First-principles data

Within r2SCAN+U, Li7V5O12 in C2/m is found to have a modulus of rigidity of 80 GPa and an elastic modulus of 197 GPa.
tetragonal GaCo4Fe3 in P4/mmm, #123 was studied in r2SCAN, where its modulus of rigidity equals 114 GPa and its elastic modulus equals 290 GPa.
tetragonal OsNb2H2 in I4/mmm, #139 was studied in r2SCAN, where its modulus of rigidity equals 84 GPa and its elastic modulus equals 226 GPa.
Within r2SCAN, tetragonal AlInMnS4 in I-4, #82 is found to have a modulus of rigidity of 20 GPa and an elastic modulus of 52 GPa.
Within r2SCAN+rVV10, rhombohedral CdHgTeSe in R3m, #160 is found to have a modulus of rigidity of 13 GPa and an elastic modulus of 36 GPa.
Within r2SCAN, hexagonal Rh6BaB4 in P6/mmm, #191 is found to have a modulus of rigidity of 89.2 GPa and an elastic modulus of 231 GPa.
Within r2SCAN, trigonal VNbGeC in P-3m1, #164 is found to have a modulus of rigidity of 101 GPa and an elastic modulus of 258 GPa.
Within r2SCAN, orthorhombic Bi2Tl3K3 in Cmcm, #63 is found to have a modulus of rigidity of 6 GPa and an elastic modulus of 17 GPa.
cubic Ni7Co in Fm-3m, #225 was studied in r2SCAN, where its modulus of rigidity equals 109 GPa and its elastic modulus equals 280 GPa.
Within r2SCAN+rVV10, In4SnTe7 in Pmn21 is found to have a modulus of rigidity of 9 GPa and an elastic modulus of 23 GPa.
Within r2SCAN, monoclinic CoLu2Ge6 in C2/m, #12 is found to have a modulus of rigidity of 67 GPa and an elastic modulus of 166 GPa.
wurtz-kesterite ZnLi2GeSe4 was studied in r2SCAN, where its modulus of rigidity equals 18 GPa and its elastic modulus equals 46 GPa.
monoclinic In5As3S3 in Cm, #8 was studied in r2SCAN+rVV10, where its modulus of rigidity equals 20 GPa and its elastic modulus equals 51 GPa.
rhombohedral ordered Mg0.8Zn0.2S in R3m, #160 was studied in r2SCAN, where its modulus of rigidity equals 23 GPa and its elastic modulus equals 61 GPa.
orthorhombic RhCaSr2 in Cmcm, #63 was studied in LDA, where its modulus of rigidity equals 14 GPa and its elastic modulus equals 34 GPa.
Within r2SCAN, cubic AgIrY4 in F-43m, #216 is found to have a modulus of rigidity of 25 GPa and an elastic modulus of 66 GPa.